First-principles data

[r2SCAN] hR3-calcium disilicide, ε_biax = +2.4% in the (0001) plane: N(E) within ~0.2 eV of E_F = 0.195 states/eV per atom, mean Fermi velocity ⟨v_F⟩ = 4.234 10⁵ m/s, strain energy = 12.76 meV atom⁻¹, mean biaxial stress (tension positive) = 3.674 GPa